Simulation summary

Cd4SSeTe2 in I-4 by HSE → formation energy -0.7 eV/atom
Ti5V in P-62m by GGA-PBEsol → formation energy 0.1 eV/atom